Q: What does PBEsol on r2SCAN geometries give for Se_N at the (10$\bar{1}$0) IDB* inversion domain boundary in hexagonal AlN (P6$_{3}$mc) (net charge +1 e) (remark: not checked against measurements)?
A: The ΔE$_{seg}$ (site adjacent to the fault plane, nearest position, negative = segregation favored) is 0.075 eV and the E$_{seg}$ at the most stable site near the fault, negative for binding is -0.081 eV.

Q: What does r2SCAN-D4//ωB97X-D3(BJ) give for the gas-phase dissociative electron attachment e⁻ + AlMe2(NEt2) → AlMe(NEt2) + CH3⁻ (remark: not checked against measurements)?
A: The thermochemical onset at 0 K is 3.41 eV.

Q: What does ωB97M-V//PBE0-D3(BJ) give for the gas-phase reaction LiEt → LiH + C2H4 (remark: not checked against measurements)?
A: The reaction enthalpy at 298 K is 80.5 kJ mol⁻¹, the G(products) − G(reactants) at 298 K and 1 bar is 46 kJ mol⁻¹, the G(products) − G(reactants) at 500 K and 1 bar is 22 kJ mol⁻¹ and the G(products) − G(reactants) at 700 K and 1 bar is -2 kJ mol⁻¹.

Q: What does ωB97X-D3(BJ) give for gaseous Si(SiMe3)Cl2 (name: dichloro(trimethylsilyl)silicon)?
A: The Si–Si distance is 2.345 Å, the silicon–chlorine distance (centre to ligand) is 2.070 Å, the Cl-Si-Cl angle (at the central atom) is 107 degrees and the Cl-Si-Si angle (at the central atom) is 108 degrees.

Task: estimate the LAK + Boltzmann transport with a constant mean free path result for rock-salt LaSe (r²SCAN geometry) (remark: not checked against measurements; without dispersion, so weakly bound layers or chains may lie too far apart).
Answer: [ρ(B) − ρ(0)]/ρ(0) (orbital, B ⊥ J, mean of three axes, Bλ = 100 T nm) 0.25 %, [ρ(B) − ρ(0)]/ρ(0) (orbital, B ⊥ J, mean of three axes, Bλ = 1000 T nm) 5.8 %, orbital Δρ/ρ (B ∥ I, three-axis average, Bℓ = 100 T nm) 0.21 % and orbital Δρ/ρ (B ∥ I, three-axis average, Bℓ = 1000 T nm) 2.5 %

Task: estimate the r2SCAN+rVV10 result for one H2O molecule in organosilica glass (SiCOH) with Si:CH3 = 3:1 (model composition Si$_{30}$C$_{10}$O$_{55}$H$_{30}$) (single-cell bottleneck in a ring containing 13 silicon and 13 oxygen atoms, center-to-nearest-atom distance 1.35 Å in the pristine glass, closest approach 1.80 Å between H and O, evaluated at the transition state) (remark: the glass is a bond-switching model; one of the path's saddles is unconfirmed, so the barrier may be too low; a lower path may be missing).
Answer: total Bader charge of the molecule -0.01 e, longest intramolecular bond length 0.971 Å, Δr$_{max}$ of the host atoms 1.47 Å and strain energy E$_{strain}$ of the host glass 0.31 eV

Task: estimate the transition-state theory on HSE06-D3(BJ)//r2SCAN+rVV10 result for the ligand transfer F* + GeCl4 → Cl* + GeFCl3, which hands Cl to a top Al atom (originally bonded to 5 F) on α-AlF3(01-12) at its fivefold site (1.92 nm² cell) (remark: r2SCAN+rVV10 missed its lab check on barriers; a lower path may exist; the products lie above the transition state).
Answer: log10(rate/s⁻¹) per free site, from the gas at 1 Torr and 150 °C 1.3, log10(rate/s⁻¹) per free site, from the gas at 1 Torr and 250 °C 1.1, log10(rate/s⁻¹) per free site, from the gas at 1 Torr and 350 °C 1.0, log10(k/s⁻¹) from the adsorbed state at 150 °C 5.9, log10(k/s⁻¹) from the adsorbed state at 250 °C 7.1 and log10(k/s⁻¹) from the adsorbed state at 350 °C 7.8

Task: estimate the hybrid DFT (HSE06) result for the Co$_\text{Hf}$ defect in m-HfO$_{2}$ (overall spin moment 2 μB when the defect charge is +1, 3 μB when it is 0, metastable arrangement when it is 0) (remark: the same atoms are lower as another defect; the spin is unsure; a lower electronic state was found; such values missed their lab check).
Answer: full width at half maximum of the emission band at 0 K for electron capture at charge +1 0.56 eV

Task: estimate the RPBE//r2SCAN+rVV10 result for the reaction O(surface) + F2(g) → 2 F(surface) + 1/2 O2(g) on rearranged form of amorphous SiO2 with F, after replacing 2.1 O per nm² by 2 F each (1.45 nm² cell) (remark: not checked against measurements; one patch of a glass that a learned potential made).
Answer: mean differential reaction energy over the range from zero to this coverage -4.05 eV

Q: What does CCSD(T)//ωB97X-D3(BJ) give for the gas-phase dissociation SiF3(NEtMe) → SiF3 + NEtMe (remark: not checked against measurements)?
A: The dissociation energy at 0 K is 4.59 eV.

Task: estimate the r2SCAN+rVV10 result for the 180° polarization domain wall on the (010) plane of orthorhombic ZrO$_{2}$ (space group No. 29, Pca2_1) (with the tetragonal pattern reversed and the polar layers in register, which is locally Pbca, strained across the polar axis by +3% along a and 0% along b) (remark: not checked against measurements).
Answer: theoretical band gap (of a single domain, on the supercell's k-mesh) 4.4 eV, theoretical band gap (with the walls, on the supercell's k-mesh) 4.3 eV, valence band maximum referenced to the monodomain VBM 0.00 eV and ΔE$_{CBM}$ (vs. single domain) -0.10 eV

Q: What does ωB97M-V without VV10//ωB97X-D3(BJ) give for gaseous GaCl2(StBu) (name: (tert-butanethiolato)dichlorogallium)?
A: The net dipole moment is 3.38 D.

Q: What does PBE0-D3(BJ) on r2SCAN+rVV10 geometries give for the reaction Si-H + H2O → Si-OH + H2 of one molecule with one Si-H bond in amorphous hydrogenated silicon carbide (a-SiC:H) containing 42 at.% hydrogen (Si$_{40}$C$_{44}$H$_{60}$ model) (for one representative 1.48 Å bond, attacked Si with Si–H 1.48 Å and Si–C 1.85, 1.87 and 1.89 Å, leaving H bonded to 1 Si) (remark: the glass is a bond-switching model)?
A: The theoretical supercell bandgap at the Γ point prior to insertion of the molecule is 4.57 eV, the theoretical Γ-point electronic gap of the cell in the initial state (molecule in place, not yet reacted) is 4.56 eV, the theoretical band gap E$_{g}$ at Γ for the transition structure is 4.60 eV and the theoretical cell bandgap at the Γ point after the reaction is 4.60 eV.

Task: estimate the ωB97X-D3(BJ) result for gaseous BH2(OMe)⁺ (doublet, cation of: methoxyborane).
Answer: zero-point energy correction 1.557 eV, lowest harmonic wavenumber ν̃_min 34 cm⁻¹ and harmonic wavenumber of the highest-frequency mode 3226 cm⁻¹

Q: What does DFT (r2SCAN) give for substitutional B (B_Ag) in the off-centre configuration in cubic Ag (Fm$\bar{3}$m) (remark: not checked against measurements)?
A: The defect formation energy relative to the lowest-energy B site is 0.79 eV.

Q: What does RPBE give for a single In adatom on the Cu(111) surface (remark: the same calculation in r2SCAN+rVV10 missed its lab check on barriers)?
A: The lowest hopping diffusion barrier is 0.021 eV.

Q: What does rev-vdW-DF2 with spin-orbit coupling give for a 5-layer stack of WSe2 in AbA BcB CbC BaB AcA stacking (stacking written from the bottom layer up, anion sites capitalized) (remark: not checked against measurements)?
A: The CBM energy at 0.56 of the distance from Γ to K, referenced to the top-surface vacuum level is -4.183 eV, the contribution of layer 1 from the bottom to the conduction band minimum is 13 %, the contribution of layer 2 from the bottom to the conduction band minimum is 24 %, the contribution of layer 3 from the bottom to the conduction band minimum is 38 %, the contribution of layer 4 from the bottom to the conduction band minimum is 20 % and the contribution of layer 5 from the bottom to the conduction band minimum is 5 %.

Task: estimate the PBEsol on r2SCAN geometries result for shear displacement of 1/2[1$\bar{1}$0] across the (111) slip plane in cubic BAs (F$\bar{4}$3m) (shuffle set, free-hole concentration of 2×10²⁰ cm⁻³) (remark: not checked against measurements).
Answer: unstable stacking energy, atoms relaxed laterally as well as along the fault normal 2716 mJ/m²

Q: What does r2SCAN + T-matrix and Boltzmann transport give for the Sc$_\text{Ga}$ defect in rhombohedral ZnInGaO$_{4}$ (R3m) (ordered cell, neutral defect density 1e20 cm⁻³) (remark: this method missed its lab check; the real, disordered material conducts heat much less well)?
A: The mode-averaged phonon-defect scattering rate at 0.5 THz with only the interatomic force constants (IFCs) perturbed is 0.0013 ns⁻¹, the mode-averaged phonon-defect scattering rate at 1 THz with only the interatomic force constants (IFCs) perturbed is 0.022 ns⁻¹, the mode-averaged phonon-defect scattering rate at 1.5 THz with only the interatomic force constants (IFCs) perturbed is 0.12 ns⁻¹, the mode-averaged phonon-defect scattering rate at 2 THz with only the interatomic force constants (IFCs) perturbed is 0.56 ns⁻¹, the mode-averaged phonon-defect scattering rate at 3 THz with only the interatomic force constants (IFCs) perturbed is 11 ns⁻¹ and the mode-averaged phonon-defect scattering rate at 4 THz with only the interatomic force constants (IFCs) perturbed is 11 ns⁻¹.

Q: What does r2SCAN+rVV10 give for AsH$_{3}$ adsorbed on the clean Ir(111) surface (0.98 intact molecules per nm²) (remark: this method missed its lab check; at best metastable, as a reacted form is lower in r2SCAN+rVV10)?
A: The adsorption energy, negative when adsorption is favourable is -1.60 eV.

Task: estimate the r2SCAN+rVV10 result for the reaction MoCl5 → MoCl4* + Cl* on clean W(110) surface (1.13 nm² supercell) (remark: not checked against measurements).
Answer: energy of the adsorbed products relative to the separated reactants -6.95 eV

Task: estimate the B2GP-PLYP-D3(BJ)//ωB97X-D3(BJ) result for the gas-phase dissociative ionization e⁻ + Co(CO)2 → Co(CO)⁺ + CO + 2 e⁻ (remark: not checked against measurements; spin-contaminated).
Answer: thermochemical onset at 0 K 9.48 eV

Task: estimate the scalar-relativistic r2SCAN result for the Sn + Tl system (two neutral atoms in free space) (for the lowest-energy unrestricted determinant found).
Answer: ⟨S²⟩ at 2.6 Å 3.76

Q: What does rev-vdW-DF2 give for L12 NbZn$_{3}$ (Pm$\bar{3}$m) (remark: not checked against measurements)?
A: The ΔE$_{f}$ is -0.2 eV per atom.